When rhombohedral TaBiBa₂O₆ (pressure: 6 GPa) is calculated with DFT (r2SCAN), the unit cell dimension a is 6.031 Å, the unit cell dimension c is 14.46 Å, the density is 8.318 g/cm^3 and the mean nearest-neighbor separation is 2.153 Å.